Calculated properties

At the HISS level, O interstitial near the amorphous HfO2/amorphous InGa3Zn2O8 interface (0.1 Å into the amorphous HfO2 from interface 2, bonded to 1 In + 2 O at charge +2, bonded to 2 Ga + 1 In + 1 Zn at charge -2) (remark: one site in one model; a metastable level in HSE06; the glass itself may hold the carrier; the defect moves or rebonds away from this site; the same calculation in HSE06 missed its lab check) shows an ε(0/-1) − E_VBM, a-InGa3Zn2O8 of 3.54 eV.